Computed values

LaLuNi4Ga2 in P-6m2; PET-OMat-S (machine-learned potential); lowest zone-centre optic mode frequency (negative when imaginary) 64.69 cm⁻¹
L10 MnGa; HSE06 (remark: not the ground state); density of states N(E) averaged over approximately E_F ± 0.4 eV 0.466 states/eV per atom; largest single-site spin moment (m_max) 3.811 μ_B
monocalcium aluminate (CaAl2O4) in P2_1/m; LAK (remark: doubtful: it includes the strain energy of another functional's geometry); formation energy from the elements -3.35 eV per atom [experimental value: CaAl2O4 (orthorhombic): formation enthalpy -2326 kJ/mol]
Mn2Co3Al in Cmmm, uniaxially strained by +1% along [001]; PBEsol; density of states N(E) averaged over approximately E_F ± 0.2 eV 0.433 states/eV per atom; spin polarisation near the Fermi level 88.75 %; largest single-site spin moment (m_max) 2.648 μ_B; energy relative to the unstrained structure 0.593 meV/atom; uniaxial stress (+ tensile, − compressive) 1.824 GPa